Computed values

crystal; symmetry; case; experiment; functional; remark; result
3C-SiC; -; -; hole mass 0.45 m_e (3C); DFT-LDA; -; hole effective mass (harmonic mean over directions) 0.500 mₑ
Ag; -; -; -; PBE+SOC; doubtful; electronic density of states near the Fermi level (within about 0.2 eV) 0.276 states/eV per atom
TiBiLa2O6; R3, rhombohedral; -; -; DFT (PBEsol); -; ΔE_f -2.8 eV/atom
rock-salt FeO; -; under uniaxial strain of +4.5% in the [111] direction; "unstrained FeO (Fm-3m): density 5900 kg/m³ (293 K); unstrained FeO (rock salt, Fm-3m): a = 4.299 Å (299 K)"; DFT (PBEsol); -; "lattice parameter a 4.260 angstrom; density 6.187 g cm⁻³; average nearest-neighbor distance ⟨d_NN⟩ 2.130 angstrom; shortest Fe nearest-neighbour distance 2.130 angstrom; distance from iron to the furthest atom in its first coordination sphere 2.130 angstrom; average strain perpendicular to the loading direction -1.906 %"
BaAlSiH; P3m1, trigonal; (10-10) biaxial strain, ε = +1%; -; DFT (PBE); -; "E_strain 1.116 meV/atom; mean in-plane stress σ_∥ (positive = tensile) 0.964 GPa"
AuSbSSe; Amm2, orthorhombic; -; -; PW91; -; "electronic density of states near the Fermi level (within about 0.2 eV) 0.238 states/eV per atom; mean Fermi velocity ⟨v_F⟩ 8.076 10⁵ m/s"
SnSi5C6; P3m1, trigonal; 1.5 GPa; -; HSE06@PBE; -; calculated min. direct gap 3.356 eV
Sr2NbRuO6; P4/mcc, tetragonal; -; -; DFT-LDA; -; "highest spin magnetic moment among all atomic sites 0.274 μB; energy relative to the I4/m ordering 19.12 meV/atom"